Computed values

With PBEsol on r2SCAN+rVV10 geometries, we obtain for a free-standing (101) film of 6 cation layers cut from tetragonal (P42/nmc) HfO2 (indexed on a 3.6 × 3.6 × 5.2 Å cell, bare, doped with 1 Ba for Hf and 1 O vacancy per 45 Å² cell, dopants in the middle layers) (remark: not checked against measurements; includes the doped film's leaving its phase) a solution energy (taking up rock-salt BaO and giving off monoclinic HfO2) of 0.005 eV per Ba and a magnitude of the change on doping in the vacuum-level step of 0.11 eV.